We ran r²SCAN+rVV10 on C₆H₆ClN₃ (space group P2₁/c) and found that its electron effective mass at 3° from the a axis is 1.6 mₑ, its effective electron mass in the b direction is 12 mₑ and its electron effective mass at 3° from the normal to the ab plane is 17 mₑ.

We ran HSE06 on Ca₈Ru₃N₈ (space group C2/m) and found that its calculated band gap E_g is 0.72 eV.